DFT results

Task: estimate the rev-vdW-DF2 result for Ba4AgGe (space group C2/c, #15).
Answer: calculated VBM–CBM gap 0.00 eV

Q: What does r²SCAN give for the (110) surface of YbHg (space group Pm-3m) (13.0 Å film)?
A: The calculated VBM–CBM gap is 0.00 eV.

Task: estimate the HSE result for a film with its surfaces parallel to the (110) planes of ScRu2Bi (around 9 angstroms thick, outermost ruthenium swapped out for iron).
Answer: calculated VBM–CBM gap 0.00 eV

Task: estimate the r²SCAN-L result for a 2D sheet of Zr3SSe5 (space group P31m, #157) (1-layer slab).
Answer: calculated VBM–CBM gap 0.85 eV